DFT results

Q: What does r²SCAN+rVV10 with dielectric-dependent hybrid r²SCAN band edges give for I-42d MgGeAs2(001) on Fd-3m Ge(100), fit 3 (remark: this method missed its lab check)?
A: The valence band offset of the film with respect to the substrate is -0.59 eV and the conduction band offset of the film with respect to the substrate is 0.48 eV.

Task: estimate the r²SCAN+rVV10 result for a GaS/ZrSSe van der Waals heterostructure.
Answer: interlayer binding energy per unit area 13.16 meV/Å², interlayer separation 3.426 angstrom and interfacial dipole -0.097 eV

Task: estimate the r2SCAN result for In on SiGe(001).
Answer: interfacial energy 0.50 J/m2

Q: What does r2SCAN give for Ru on 4H-SiC(000-1)?
A: The interfacial energy is 1.23 J/m2.

Q: What does r²SCAN+rVV10 with HSE06 band edges give for cubic GeTe (100) with a CuCrO₂ (11̄02) overlayer?
A: The valence band offset of the film with respect to the substrate is -1.05 eV and the conduction band offset of the film with respect to the substrate is 1.93 eV.

Task: estimate the r²SCAN+rVV10 result for GaO₂H (100) on top of SnO₂ (110).
Answer: work of separation 1.01 J/m2, closest atomic contact across the interface 1.00 angstrom and interfacial dipole -0.29 eV

Q: What does r²SCAN+rVV10 give for HfS₂ (0001) on top of Cs₂TeCl₆ (111)?
A: The work of separation is 0.25 J/m2, the closest atomic contact across the interface is 3.74 angstrom and the interfacial dipole is 0.17 eV.

Task: estimate the r²SCAN+rVV10 result for Ni₂Si (001) on top of SrCaSi (100).
Answer: closest atomic contact across the interface 2.31 angstrom and interfacial dipole 2.74 eV

Q: What does r²SCAN+rVV10 with HSE06 band edges give for PtSeTe on WSe2?
A: The conduction band offset of the top layer with respect to the bottom layer is -0.197 eV.

Task: estimate the r2SCAN result for Ta2C on 4H-SiC(0001).
Answer: interfacial energy 1.40 J/m2

Task: estimate the r²SCAN+rVV10 result for TmMg (100) on top of ZnSiAs₂ (100).
Answer: closest atomic contact across the interface 2.58 angstrom and interfacial dipole -1.47 eV

Q: What does r2SCAN give for the Ti₃SiC₂/Ge (001) interface?
A: The interfacial energy is -0.41 J/m2.